Calculated properties

| Crystal | Space group | Case | Functional | Remark | Result | observed |
|---|---|---|---|---|---|---|
| TiSSe | No. 156 | - | LDA (VWN) | - | DOS within ~0.2 eV of E_F 0.271 states/eV per atom; ⟨v_F⟩ 3.704 10⁵ m/s | - |
| fluorite-type SrCl2 | - | - | HSE06 | - | calculated band gap E_g 6.5 eV | band gap = 7.5 eV |
| YCoFeO4 | No. 2 | - | PBE+U | - | net spin moment 0.0 μ_B/atom | - |
| wurtzite ZnS | P63mc | started as wurtzite | PBE | - | energy relative to the R3m phase 1.80 meV atom⁻¹ | - |
| B2 TiCo | Pm-3m | - | SCAN | - | cell volume per atom 13 Å^3/atom | - |
| Hg3ZnS3Se | Pm | - | PET-MAD-S 1.6+D3(BJ) (machine-learned potential) | - | Hill shear modulus 16.01 GPa; Hill Young's modulus E_H 44.02 GPa; ν_VRH 0.375; longitudinal wave velocity of the polycrystalline aggregate 3.365 km s⁻¹; transverse sound velocity v_t of the polycrystalline aggregate 1.507 km s⁻¹; elastic Debye temperature θ_D 173.6 K | - |
| Ti2P2As3Cl3 | No. 8 | - | PBE+D3(BJ) | - | Cl-site bond distance averaged over the first neighbor shell 2.700 Å | - |
| RuNiCl6 | - | nanosheet, biaxially strained in plane by -1% | PBEsol | without LO-TO splitting | highest phonon wavenumber at q = 0 (without LO–TO splitting) 334 1/cm | - |